Calculated properties

Sr2ZrSnO6 (space group P21/c)
functional: rigid-ion Morse (force field)
volume: 13.7 Å^3/atom

Zn3Hg2Se2STe2 (space group No. 8)
functional: HSE
volume: 27.0 Å^3/atom